Simulation summary

## Pr2ZnSn4 (space group Pnma)
DFT-r2SCAN results
photon-energy span of the hyperbolic band: 0.00 eV
metric chroma (C*): 2
CIE 1976 lightness (L*): 80
a*: 1
b*: 1
minimum ħω_p over polarizations: 2.38 eV

## Al3O3(PO4) (space group R3m)
DFT-r2SCAN results
remark: without LO-TO splitting
ω_max(Γ): 1193 cm^-1

## VF2 (space group Pa-3), temperature: 300
DFT-r2SCAN results
four-phonon scattering fraction for heat-carrying modes at room temperature from the Boltzmann transport equation with r2SCAN: 7.0 %
κ-weighted median phonon MFP (r2SCAN, BTE, 300 K): 25.0 nm

## ZnTe2 (space group Pa-3)
DFT-r2SCAN results
volume per atom: 27.1 Å³/atom